HSE06 on r2SCAN+rVV10 geometries gives rutile-structured TiO₂ with Ti-site Ce substitution (1 in 16 f.u.) (stress-free, space group Cm) (remark: not checked against measurements; the rutile cell can't hold a distortion that may lower it) a calculated energy band gap of 3.5 eV.